DFT results

At the r²SCAN level, FeCoP2 (Pmc21) shows a density of 6.57 g/cm³, an energy above competing phases of 1 meV/atom, a cohesive energy of 4.52 eV/atom and a states at Fermi level of 0.26 per eV per atom.